Simulation summary

Q: What does r²SCANh give for Sr$_{2}$CaTi$_{3}$O$_{9}$ in Pm?
A: The calculated band gap is 3.4 eV.